Computed values

With r²SCAN, we obtain for a Ge dangling bond back-bonded to three Si atoms near the SiO2/relaxed Si0.75Ge0.25(001) interface (0.5 Å into the Si0.75Ge0.25 from interface 2, total charge 0, reaction: Ge• + H2 → Ge-H + H) (remark: one path at one site in one model; the same calculation in HSE06 missed its lab check) an energy of the reaction-path starting point relative to the neutral dangling bond and H2 at infinite separation of -0.01 eV and a reaction energy at infinite separation of reactants and products of 1.50 eV.
Calculations on an N dangling bond (backed by three Ga) near the interface of SiO2 on the polar faces of GaN (1.0 Å into the GaN from interface 2, the N face, (000-1), of GaN against SiO2, total charge 0, reaction: N• + H2 → N-H + H) with HSE (remark: one path at one site in one model; the reactants have a lower arrangement; not checked against measurements) yield an energy of the reaction-path starting point relative to the neutral dangling bond and H2 at infinite separation of 0.79 eV.
Calculations on a Si dangling bond (backed by three Si, a centre of the Pb family) near the interface of Si(110)/SiO2 interface (0.7 Å into the Si from interface 2, total charge 0, reaction: Si• + H2 → Si-H + H) with RPBE (remark: one path at one site in one model; the released atom ends up bonded, not free; the same calculation in HSE06 missed its lab check) yield an energy of the reaction-path starting point relative to the neutral dangling bond and H2 at infinite separation of 0.87 eV, an energy at the top of the minimum-energy path relative to the unreacted neutral dangling bond and isolated H2 of 1.76 eV, an energy of the reaction-path end point relative to the neutral dangling bond and H2 at infinite separation of 1.07 eV and a reaction energy at infinite separation of reactants and products of 1.42 eV.
Calculations on an N dangling bond (backed by two Si) near the interface of Si3N4 on the polar faces of GaN (2.7 Å into the amorphous Si3N4 from interface 1, the Ga face, (0001), of GaN against Si3N4, total charge 0, reaction: N• + H2 → N-H + H) with HSE (remark: one path at one site in one model; the bonds that change differ from those named; the released atom ends up bonded, not free; not checked against measurements) yield an energy of the reaction-path starting point relative to the neutral dangling bond and H2 at infinite separation of 0.92 eV, an energy at the top of the minimum-energy path relative to the unreacted neutral dangling bond and isolated H2 of 1.35 eV, an energy of the reaction-path end point relative to the neutral dangling bond and H2 at infinite separation of -0.69 eV and a reaction energy at infinite separation of reactants and products of -0.22 eV.
Calculations on a Si DB backed by three C atoms near the interface of SiO2 with the polar faces of 4H-SiC, interface model 3 (0.6 Å into the 4H-SiC from interface 1, the Si face, (0001), of 4H-SiC against SiO2, total charge 0, reaction: Si• + H2 → Si-H + H) with r2SCAN+rVV10 (remark: one path at one site in one model; the released atom ends up bonded, not free; the reactants have a lower arrangement; the same calculation in HSE06 missed its lab check) yield an energy of the reaction-path starting point relative to the neutral dangling bond and H2 at infinite separation of 0.10 eV.
Calculations on a dangling Ge orbital (three Ge back-bond partners) close to the boundary between a nitrided GeO2 dielectric and (001)-oriented Ge (0.9 Å into the Ge from interface 2, total charge 0, reaction: Ge• + H2 → Ge-H + H) with HSE (remark: one path at one site in one model; the released atom ends up bonded, not free; not checked against measurements) yield an energy of the reaction-path starting point relative to the neutral dangling bond and H2 at infinite separation of 0.07 eV, an energy at the top of the minimum-energy path relative to the unreacted neutral dangling bond and isolated H2 of 1.71 eV, an energy of the reaction-path end point relative to the neutral dangling bond and H2 at infinite separation of 0.92 eV and a reaction energy at infinite separation of reactants and products of 1.65 eV.